[r2SCAN] hexagonal Sc2Re3Al (P6_3/mmc, No. 194): volume = 17 A^3/atom
[r2SCAN] rhombohedral Rb2Sn(IO3)6 (R-3, No. 148): volume = 16 A^3/atom